DFT results

Ta3V2CN4 (P-6m2); WC; density of states within about 0.2 eV of the Fermi level: 0.410 states/eV per atom
C16 Zr₂Ni (I4/mcm); DFT (LDA); density of states within about 0.2 eV of the Fermi level: 0.985 states/eV per atom